Computed values

GGA-PBEsol gives MgHgS₂ [I-42d] a formation energy of -0.81 eV per atom.